crystal; case; functional; remark; result
chlorine-covered germanium (110) surface; "reaction H2(g) + Cl* → H* + HCl(g) (exchange with a surface group; the two bonds swap partners) at a surface Ge atom, 1.36 nm² simulation cell"; ωB97M-V//r2SCAN+rVV10 with a CCSD(T) cluster correction; "not checked against measurements; includes the strain of a crowded layer"; "E_ads of the unreacted molecule (negative = bound) -0.06 eV; net reaction energy including product desorption, from separated reactants to separated products 0.08 eV; energy of reaction from isolated reactants to adsorbed products, before any product desorbs -0.12 eV; energy of desorption of the gaseous product 0.20 eV"
clean Si(001)-(2×1) surface; reaction GeH4(g) → GeH3* + H* (dissociative adsorption) at neighbouring atoms of two dimers in one row (bare Ge and bare Ge), 2.36 nm² simulation cell; r2SCAN+rVV10; not checked against measurements; E_ads of the unreacted molecule (negative = bound) -0.38 eV
otherwise H-saturated 4H-SiC(0001); "reaction H2(g) + Cl* → H* + HCl(g) (exchange with a surface group; the two bonds swap partners) at a surface Si atom, H* on an Si next to the site, 0.98 nm² cell"; HSE06-D3(BJ)//r2SCAN+rVV10; not checked against measurements; "E_ads of the unreacted molecule (negative = bound) -0.05 eV; net reaction energy including product desorption, from separated reactants to separated products 0.99 eV; energy of reaction from isolated reactants to adsorbed products, before any product desorbs 0.83 eV; energy of desorption of the gaseous product 0.16 eV"
hydrogen-covered Si(001)-(2×1) surface, apart from the reaction site, with one phosphorus atom directly underneath that site; reaction Ge2H6(g) → GeH3* + GeH3* (dissociative adsorption) at the two atoms of one dimer (bare Si and bare Si), 2.36 nm² simulation cell; RPBE//r2SCAN+rVV10; not checked against measurements; "E_ads of the unreacted molecule (negative = bound) 0.36 eV; reaction energy relative to the separated reactants -0.89 eV"
α-cristobalite SiO2(101) with 4.9 F per nm²; etch step (*O)3SiF + HF(g) → (*O)2SiF2 + *OH (HF breaking the Si-O back bond), 1.63 nm² cell; RPBE//r2SCAN+rVV10; not checked against measurements; "adsorption energy ΔE_ads of the unreacted species (more negative = more strongly bound) 0.09 eV; reaction energy from separated reactants to product 0.66 eV; reaction energy ΔE at the best site identified (product minus isolated reactants) -0.03 eV"
H/Si(001)-(2×1) with ε∥ = −1.5%; "reaction GeH4(g) + H* → GeH3* + H2(g) (exchange with a surface group; the molecule's Ge atom gives one of its own H atoms to the leaving group, and takes the surface's) at a surface Si atom, 2.29 nm² simulation cell"; ωB97M-V//r2SCAN+rVV10 with a CCSD(T) cluster correction; not checked against measurements; "E_ads of the unreacted molecule (negative = bound) -0.24 eV; net reaction energy including product desorption, from separated reactants to separated products -0.30 eV; energy of reaction from isolated reactants to adsorbed products, before any product desorbs -0.33 eV; energy of desorption of the gaseous product 0.03 eV"
Ta(110) surface, no adsorbates or surface termination groups; "reaction Ru(dmbd)(CO)3 → Ru(dmbd)(CO)2* + CO* (dissociative adsorption; dmbd = 2,3-dimethylbutadiene), 1.23 nm² simulation cell"; RPBE//r2SCAN+rVV10; not checked against measurements; "E_ads of the unreacted molecule (negative = bound) -4.05 eV; reaction energy relative to the separated reactants -4.44 eV"
bare β-Si3N4(0001); "reaction Si2Cl6 → SiCl3* + SiCl3* (dissociative adsorption; SiCl3 = trichlorosilyl), 1.50 nm² cell"; RPBE//r2SCAN+rVV10; not checked against measurements; "binding energy of the reactant to the surface (negative if bound) -1.17 eV; reaction energy (from the separated reactants to the product, at the best site found) -1.04 eV"
fluorinated β-Ga2O3(010), with 11.6 F per nm²; ligand transfer F* + Al(C2H5)3 → C2H5* + AlF(C2H5)2, which hands C2H5 to a top Ga atom (originally bonded to 3 F and 2 O), 1.37 nm² cell; ωB97M-V//r2SCAN+rVV10; "not checked against measurements; a ligand has nearly transferred in the adsorbed state; the surface is metastable, as it has a lower form"; adsorption energy E_ads prior to reaction, with negative values for exothermic adsorption -2.72 eV
hydroxylated monoclinic HfO2(-111), with 2.3 terminal OH and 2.3 bridging OH per nm²; reaction O-H* + Hf(OtBu)4 → O-Hf(OtBu)3* + tBuOH (first ligand exchange), 1.31 nm² cell; r2SCAN+rVV10; not checked against measurements; "E_ads of the unreacted molecule (negative = bound) -3.45 eV; net reaction energy including product desorption, from separated reactants to separated products -1.92 eV; best-site reaction energy including product desorption, from separated reactants to separated products (best of the sites found) -2.49 eV; energy of reaction from isolated reactants to adsorbed products, before any product desorbs -2.67 eV; energy of desorption of the gaseous product 0.75 eV"
otherwise uncovered (10-10) surface of GaN; "reaction Al(CH3)3(g) + NH2* → NH(Al(CH3)2)* + CH4(g) (exchange with a surface group; the two bonds swap partners) at a surface Ga atom, H* on an N next to the site, 1.32 nm² cell"; RPBE//r2SCAN+rVV10; not checked against measurements; "E_ads of the unreacted molecule (negative = bound) -1.18 eV; net reaction energy including product desorption, from separated reactants to separated products -0.87 eV; energy of reaction from isolated reactants to adsorbed products, before any product desorbs -0.82 eV; energy of desorption of the gaseous product -0.05 eV"
H-covered AlN(0001); "reaction GaCl3(g) + H* → GaCl2* + HCl(g) (exchange with a surface group; the molecule's Cl atom bonds to the surface group's H atom, and the rest of the molecule stays on the surface) at a surface Al atom, H on three top atoms in four, 1.00 nm² cell"; rev-vdW-DF2//r2SCAN+rVV10; not checked against measurements; E_ads of the unreacted molecule (negative = bound) -1.93 eV